Task: estimate the r2SCAN+rVV10 result for the etch step (*O)SiF3 + ClF3(g) → *OClF2 + SiF4(g) (ClF3 breaking the last Si-O back bond; once the site has reacted with 2 HF) on α-cristobalite SiO2(101) with 4.9 F per nm² (1.63 nm² cell).
Answer: highest occupied level of the slab relative to the vacuum level before reaction -9.17 eV and lowest unoccupied level of the slab relative to the vacuum level before reaction -2.26 eV

Task: estimate the r2SCAN+rVV10 result for the etch step (*N)2(*NH)SiH + HF(g) + H2O(g) → (*N)(*NH)SiHF + *NH + H2O(g) (HF breaking the Si-N back bond (to *N), with H2O as the proton's relay) on β-Si3N4(0001) at 6.0 Si-H/nm² plus 6.0 NH/nm² (1.50 nm² cell).
Answer: highest occupied level of the slab relative to the vacuum level before reaction -5.15 eV, lowest unoccupied level of the slab relative to the vacuum level before reaction -0.63 eV, slab HOMO energy vs. vacuum after reaction, with any gas-phase product removed -5.21 eV and slab LUMO energy vs. vacuum after reaction, with any gas-phase product removed -0.69 eV

Q: What does r2SCAN+rVV10 give for the etch step (*Si)(*SiH)2SiCl + Cl2(g) → (*SiH)2SiCl2 + *SiCl (Cl2 breaking the Si-Si back bond) on (110)-oriented silicon in which every top surface atom carries one H atom (1.25 nm² cell) (remark: its k-points omit Γ, so the gap may be too wide)?
A: The highest occupied level of the slab relative to the vacuum level before reaction is -5.47 eV, the lowest unoccupied level of the slab relative to the vacuum level before reaction is -3.39 eV, the slab HOMO energy vs. vacuum after reaction, with any gas-phase product removed is -5.78 eV and the slab LUMO energy vs. vacuum after reaction, with any gas-phase product removed is -3.69 eV.